Sc5GeSe2S3 (C2/m, #12)
functional: HSE06 hybrid DFT
calculated band gap: 0.00 eV

ZrNi3Zn2 (P-3m1)
functional: r2SCAN meta-GGA
calculated band gap: 0.00 eV

(010) La6BiSe5 surface (C2/m, #12), t_film = 19.5 Å
functional: HSE06 hybrid DFT
calculated band gap: 0.00 eV

Ta3MoN4 (P2/m), (110) surface, 12.5 Å film
functional: HISS
calculated band gap: 0.00 eV

ordered W0.5Mo0.5, (111) slab, t ≈ 7 Å, outermost W atoms replaced with Nb
functional: r2SCAN meta-GGA
calculated band gap: 0.00 eV

(10-10) Y3CBi surface (P63/mmc, #194), t_film = 17.5 Å
functional: HSEsol
calculated band gap: 0.00 eV

(001) WMo2O6 surface (P42/mnm, #136), t_film = 8.1 Å
functional: HSE06 hybrid DFT
calculated band gap: 0.00 eV

NbPt3, (100) slab, t ≈ 9 Å, outermost Pt atoms replaced with Au
functional: HSE06 hybrid DFT
calculated band gap: 0.00 eV

Rb2CdNiF6 (Fm-3m)
functional: r2SCAN meta-GGA
remark: not the ground state; doubtful: two programs disagree under PBEsol
calculated band gap: 3.00 eV

Fe3CuSb4Te4 (Pm, #6)
functional: HISS
remark: not the ground state; doubtful
calculated band gap: 0.32 eV

HfV3C4 (R-3m, #166)
functional: r2SCAN+SOC
calculated band gap: 0.00 eV

(010) K2HOBr surface (P21/m, #11), t_film = 4.2 Å
functional: HSE06 hybrid DFT
calculated band gap: 4.68 eV

(001) Mg3ZnAl surface (C2/m, #12), t_film = 8.3 Å
functional: r2SCAN meta-GGA
calculated band gap: 0.00 eV

ordered Sn0.375Ge0.625 (P-43m, #215)
functional: r2SCAN meta-GGA
calculated band gap: 0.00 eV

(110) TaCoCuAl surface (P4mm, #99), t_film = 9.9 Å
functional: HSE06 hybrid DFT
calculated band gap: 0.00 eV

(11-20) YFeGe2 surface (R-3m, #166), t_film = 6.0 Å
functional: HSE06 hybrid DFT
remark: not the ground state
calculated band gap: 0.00 eV

(110) cubic elpasolite Cs2KInCl6 surface, t_film = 11.5 Å
functional: HSEsol+SOC
calculated band gap: 4.75 eV

Nb6Co2BiSb (Pm, #6)
functional: mBEEF
calculated band gap: 0.00 eV

AsP3 (Pm, #6)
functional: r2SCAN+D3(BJ)
remark: doubtful: the cells may differ in a second way, such as a distortion that only some of them made, so their differences needn't come from the stated change
calculated band gap: 0.00 eV

(110) Hf2ZrCoCu2Al3 surface (Amm2, #38), t_film = 5.6 Å
functional: HSE06 hybrid DFT
calculated band gap: 0.00 eV

(100) Ni3Sb surface (I4/mmm, #139), t_film = 7.3 Å
functional: HISS
calculated band gap: 0.00 eV

Mg2Zn4Se2S3Te (Cm, #8)
functional: HSE06 hybrid DFT
calculated band gap: 2.09 eV

(010) Mg2PdAu6 surface (C2/m, #12), t_film = 5.9 Å
functional: HSE06 hybrid DFT
calculated band gap: 0.00 eV

(100) CsLiCu2Br4 surface (I222, #23), t_film = 9.8 Å
functional: HISS+SOC
calculated band gap: 4.66 eV